iron tetrafluoride (R-3) was studied in r2SCAN+U (remark: the magnetic order is undecided), where its maximum atomic magnetic moment μ_max equals 3.21 Bohr magnetons, its magnetic polarization J equals 0.21 T and its energy change from FM to the most stable non-FM ordering equals -13 meV per magnetic atom.